First-principles data

optB88-vdW gives HfSiC2 (P3m1) a V/N of 13 A^3/atom.